DFT results

Ag (metallic silver) (space group #225), substitutional Be solute on the Ag site at a coherent (111) twin boundary; r²SCAN (VASP) (remark: this method missed its lab check); change in fault energy per 1% of sites, estimated for a dilute random solid solution -0.4 mJ/m²